First-principles data

crystal  symmetry  method  calculated band gap [eV]
LaPtSb  P63mc  hybrid DFT (HSE06)  0.00
PdHgBaF6  C2  hybrid DFT (HSE06)  3.52
YNi3Cu2  P6/mmm  DFT (r2SCAN)  0.00
NpNa2K3O6  C2/m  hybrid DFT (HSE06)  3.30